* KNi2GaO6 (P-31m), point defect Co_Ni: r2SCAN, against HSE06's band edges donor ionization energy 2.17 eV, acceptor ionization energy 2.36 eV, ionization energy of the deepest defect level, measured from the nearer band edge 0.97 eV, acceptor-related emission peak energy 2.15 eV, defect capture barrier Eb (classical) 39.02 eV
* Zn2SnSiAs4 (I-4), interstitial H: r2SCAN+rVV10, against HSE06's band edges donor ionization energy 0.69 eV, acceptor ionization energy 0.74 eV, ionization energy of the deepest defect level, measured from the nearer band edge 0.69 eV, formation energy of H_i⁺ at the VBM 1.10 eV
* YAgS2 (R-3m), point defect P_S: r2SCAN, against HSE06's band edges donor ionization energy 2.40 eV, acceptor ionization energy 1.20 eV, ionization energy of the deepest defect level, measured from the nearer band edge 1.20 eV, defect emission peak energy 1.48 eV, defect capture barrier Eb (classical) 1.11 eV
* Si4Te5Se3 (I-4), I on Te's site: r2SCAN, against HSE06's band edges donor ionization energy 1.65 eV, acceptor ionization energy 1.46 eV, ionization energy of the deepest defect level, measured from the nearer band edge 1.03 eV
* LiCu3HfTe4 (P-43m), point defect H_i: r2SCAN, against HSE06's band edges donor ionization energy 1.84 eV, acceptor ionization energy 0.96 eV, ionization energy of the deepest defect level, measured from the nearer band edge 0.96 eV
* GaAl4Sb5 (Cmc21), point defect H_i: r2SCAN+rVV10, against HSE06's band edges donor ionization energy 1.07 eV, acceptor ionization energy 0.37 eV, ionization energy of the deepest defect level, measured from the nearer band edge 0.37 eV, formation energy of H_i⁺ at the VBM 1.57 eV
* KCaAgSnO4 (P21/c), point defect Pd_Ag: r2SCAN+rVV10, against HSE06's band edges donor ionization energy 2.10 eV, acceptor ionization energy 1.98 eV, ionization energy of the deepest defect level, measured from the nearer band edge 0.96 eV, acceptor-related emission peak energy 1.62 eV, defect capture barrier Eb (classical) 1.83 eV
* Be3Si3B2N8 (Pc), point defect F_i: r2SCAN, against HSE06's band edges donor ionization energy 4.30 eV, acceptor ionization energy 2.76 eV, ionization energy of the deepest defect level, measured from the nearer band edge 2.76 eV
* GaCH3Te (C2), point defect Zn_Ga: r2SCAN+rVV10, against HSE06's band edges donor ionization energy 2.02 eV, acceptor ionization energy 0.71 eV, ionization energy of the deepest defect level, measured from the nearer band edge 0.71 eV, acceptor-related emission peak energy 1.17 eV, defect capture barrier Eb (classical) 1.31 eV
* Ag2MgSnO4 (C2/c), point defect Pd_Ag: r2SCAN+rVV10, against HSE06's band edges donor ionization energy 1.44 eV, acceptor ionization energy 1.84 eV, ionization energy of the deepest defect level, measured from the nearer band edge 0.76 eV, acceptor-related emission peak energy 1.26 eV, defect capture barrier Eb (classical) 2.16 eV
* SrTa2As2O9 (R-3m), point defect Cu_i: r2SCAN+rVV10, against HSE06's band edges (remark: relaxed again to a c axis 8% shorter than its try's) donor ionization energy 1.21 eV, acceptor ionization energy 3.48 eV, ionization energy of the deepest defect level, measured from the nearer band edge 1.99 eV
* GaCl (Cmcm), point defect H_i: r2SCAN+rVV10, against HSE06's band edges donor ionization energy 0.55 eV, acceptor ionization energy 1.16 eV, ionization energy of the deepest defect level, measured from the nearer band edge 0.55 eV, formation energy of H_i⁺ at the VBM 0.06 eV
* CuSi2BN4 (Pmn21), point defect Fe_B: r2SCAN, against HSE06's band edges donor ionization energy 3.53 eV, acceptor ionization energy 2.24 eV, ionization energy of the deepest defect level, measured from the nearer band edge 1.86 eV
* CuTaS3 (Pnma), point defect H_i: a hydrogen-like model (on r2SCAN's band mass) (remark: a hydrogen-like estimate) donor ionization energy 0.07 eV, ionization energy of the deepest defect level, measured from the nearer band edge 0.07 eV
* CuMgBeAlS4 (I-4), point defect Ni_Cu: r2SCAN, against HSE06's band edges donor ionization energy 2.39 eV, ionization energy of the deepest defect level, measured from the nearer band edge 1.11 eV, acceptor ionization energy 2.84 eV, defect capture barrier Eb (classical) 3.95 eV, acceptor-related emission peak energy 2.11 eV
* KNaTe (Pnma), point defect Sb_Te: r2SCAN+rVV10, against HSE06's band edges donor ionization energy 2.49 eV, EA − EV of the dopant 1.46 eV, ionization energy of the deepest defect level, measured from the nearer band edge 1.43 eV
* CuBTe2 (I-42d), interstitial H: r2SCAN, against HSE06's band edges donor ionization energy 1.80 eV, formation energy of H_i⁺ at the VBM 1.78 eV
* KMg2BiTe (Pnma), point defect H_i: r2SCAN, against HSE06's band edges (remark: relaxed again to a volume 9% larger than its try's) donor ionization energy 0.71 eV, ionization energy of the deepest defect level, measured from the nearer band edge 0.57 eV, formation energy of H_i⁺ at the VBM 0.74 eV
* MgZnTe2 (I-42d), point defect H_i: r2SCAN+rVV10, against HSE06's band edges donor ionization energy 1.64 eV, acceptor ionization energy 1.15 eV, ionization energy of the deepest defect level, measured from the nearer band edge 1.15 eV, formation energy of H_i⁺ at the VBM 0.89 eV
* CuAlSnS4 (I-4), point defect H_i: r2SCAN, against HSE06's band edges donor ionization energy 0.79 eV, ionization energy of the deepest defect level, measured from the nearer band edge 0.79 eV, formation energy of H_i⁺ at the VBM 0.14 eV
* Zn2TeSe (I-42d), point defect H_i: r2SCAN, against HSE06's band edges donor ionization energy 0.97 eV, acceptor ionization energy 1.24 eV, ionization energy of the deepest defect level, measured from the nearer band edge 0.97 eV, formation energy of H_i⁺ at the VBM 1.03 eV
* cubic pyrochlore Y2Ge2O7, point defect Cl_i: r2SCAN, against HSE06's band edges donor ionization energy 2.59 eV, acceptor ionization energy 2.60 eV, ionization energy of the deepest defect level, measured from the nearer band edge 2.59 eV
* Cs2MgCd2Te4 (Ibam), point defect Na_Cd: r2SCAN+rVV10, against HSE06's band edges donor ionization energy 2.28 eV, EA − EV of the dopant 0.52 eV, ionization energy of the deepest defect level, measured from the nearer band edge 0.52 eV
* kesterite Cu2ZnSiSe4, point defect H_i: r2SCAN, against HSE06's band edges donor ionization energy 1.04 eV, acceptor ionization energy 0.89 eV, ionization energy of the deepest defect level, measured from the nearer band edge 0.89 eV, formation energy of H_i⁺ at the VBM 1.08 eV